Computed values

crystal & symmetry & theory & result \\
\hline
MgAl$_{6}$As$_{4}$Se$_{4}$ & No. 216 & r²SCAN+rVV10 & computed bandgap energy 1.82 eV \\
Cu$_{2}$In$_{2}$TeS$_{3}$ (30$\bar{1}$) surface & No. 5 & r²SCAN & surface energy 0.46 J/m2 \\